crystal & space group & theory & remark & formation energy [eV per atom] \\
\hline
C$_6$Cr$_{21}$Mo$_2$ & Fm$\bar{3}$m & GGA-PBE & - & -0.1 \\
GeFe2O4 & I-42m & GGA-PBEsol & not the ground state; doubtful: it includes the strain energy of another functional's geometry & -1.1 \\
AgAlCu$_5$Sn & R3m & RPBE & - & 0.0 \\
CoAgNi2Ge4 & Pm & GGA-PBE & doubtful: it includes the strain energy of another functional's geometry & -0.1 \\